pristine (10-10) facet of AlN, reaction B(C2H5)3(g) → B(C2H5)2* + C2H5* (dissociative adsorption; B(C2H5)2 goes to the N atom and C2H5 to the Al atom) at two top atoms that face each other across a trough (bare Al and bare N), simulation box cross-sectional area: 1.23 nm2; r2SCAN+rVV10 (remark: charges from the smooth valence density); Q_Bader (gas-derived atoms, transition state): -0.18 e; Bader charge summed over the atoms from the gas phase, adsorbed products: -0.17 e
fluorinated monoclinic ZrO2(-111), with 18.0 F per nm², etch step HF(g) → F (on 1 Zr) + H (on 1 O), with the surface's Zr-F and Zr-F formed, and O-Zr and Zr-F parted (HF splitting its H-F bond, starting over Zr and O), 1.33 nm² cell; r2SCAN+rVV10 (remark: the saddle covers only a later part of the step; the surface is metastable, as it has a lower form; charges from the smooth valence density); combined Bader charge at the saddle point of the atoms originally in the gas phase: -0.01 e